DFT results

compound & theory & energy referenced to the starting point [eV] \\
\hline
Si: silicon with 1 B and 2 P added, and 2 Si removed, in charge state +1, structure 822b4d & PBEsol & -0.40 \\
Al2O3: α-Al2O3 with 1 O and 1 H added, in charge state −1, structure c92a01 & PBEsol & -1.41 \\